Simulation summary

Q: What does r²SCAN give for BeZrB [#187] (spin-orbit: if heavy)?
A: The 300 K resistivity of 8-nm-wide square nanowires from r2SCAN, corrected for spin-orbit interaction where applicable is 22.9 uOhm cm.

Q: What does r²SCAN give for Y2Te3S2 [#63]?
A: The modulus of rigidity is 21 GPa and the modulus of elasticity is 53 GPa.

Task: estimate the HSE result for antifluorite Mg2Si.
Answer: theoretical VBM–CBM gap 0.56 eV
In experiments on it, the band gap is 0.77 eV (antifluorite, 0 K).

Task: estimate the G0W0 from r²SCAN result for Al4BeTe7 [#4].
Answer: theoretical difference between the direct and fundamental G0W0 band gaps without excitonic effects 0.07 eV

Task: estimate the r²SCAN result for Rh2Fe3TeSe12 [#10].
Answer: ρ_calc 6.96 g/cm^3, decomposition energy (negative if stable) 32 meV/atom and cohesive energy 3.51 eV atom⁻¹

Q: What does r²SCAN give for Pd3V [#194]?
A: The magnetic moment per atom is 0.00 μB per atom.

Task: estimate the r²SCAN result for an InRh2Sc(331) slab [#225].
Answer: γ_surf 1.83 J/m^2

Task: estimate the r²SCAN result for Ir2ScO6 [#162].
Answer: formation enthalpy -1.60 eV atom⁻¹

Task: estimate the Boltzmann equation in PET-MAD, on a structure that the potential relaxed and DFT didn't result for CuCdBeGaTe4 [I-4] (temperature: 300).
Answer: average lattice thermal conductivity at 300 K from the Boltzmann transport equation with a machine-learned potential 7.95 W m⁻¹ K⁻¹, lattice thermal conductivity along the most conductive direction at 300 K from the Boltzmann transport equation with a machine-learned potential 8.37 W m⁻¹ K⁻¹, Boltzmann-transport lattice thermal conductivity κl along the poorest-conducting direction at 300 K from a machine-learned force field 7.11 W m⁻¹ K⁻¹, ratio of maximum to minimum directional lattice thermal conductivity at 300 K from the Boltzmann transport equation with a machine learning interatomic potential 1.18, orientation-averaged phonon thermal conductivity at 300 K excluding phonon-isotope scattering (BTE with MLIP force constants) 8.14 W m⁻¹ K⁻¹ and phonon ⟨Γ/ω⟩ at 300 K (MLIP, BTE) 0.97 %

Q: What does r²SCAN give for Al3Ti [#139]?
A: The ρ_calc is 3.43 g/cm^3, the decomposition energy (negative if stable) is -68 meV/atom, the cohesive energy is 4.30 eV atom⁻¹ and the density of states at the Fermi energy is 0.31 per eV per atom.
Experimentally, Al3Ti (D0_22, I4/mmm) has a density of 3.369 g/cm³.

Q: What does r²SCAN give for a Ru2Zr3Y2(311) slab [#15]?
A: The γ_surf is 1.35 J/m^2.

Q: What does r²SCAN give for the (11-21) surface of KSr3Ta4O12 [P-6m2]?
A: The γ_surf is 0.80 J/m^2.

Task: estimate the r²SCAN+rVV10 result for the (310) surface of Tl2GaAlTe4 [I-42m].
Answer: γ_surf 0.39 J/m^2

Task: estimate the GGA-PBEsol result for HfN [#194].
Answer: compression modulus 283 GPa
Experimentally, HfN (rock salt, Fm-3m) has a bulk modulus of 306 GPa.

Task: estimate the Boltzmann equation in PET-MAD, on a structure that the potential relaxed and DFT didn't result for Ga2HgSiAs4 [#121] (temperature: 300, grain: 50).
Answer: wave-like tunneling fraction of κL at 300 K from the Boltzmann transport equation with a machine learning potential 1.01 %, τ_4ph⁻¹/τ_tot⁻¹ for heat-carrying phonons at T = 300 K (machine-learned potential, Boltzmann equation) 12.2 %, phonon mean free path at 50% cumulative lattice thermal conductivity at 300 K (BTE, machine-learning potential) 84.1 nm, lattice contribution to the a-axis thermal conductivity at 300 K (MLFF + BTE) 9.25 W m⁻¹ K⁻¹, lattice thermal conductivity along the b axis at 300 K from the Boltzmann transport equation with a machine-learning potential 9.25 W m⁻¹ K⁻¹ and MLIP-based BTE lattice thermal conductivity along c at 300 K 7.71 W m⁻¹ K⁻¹

Q: What does PBEsol, of the electrons alone, at long wavelengths give for PaInPb2S6 [#14]?
A: The refraction index is 3.224 and the optical anisotropy Δn is 0.098.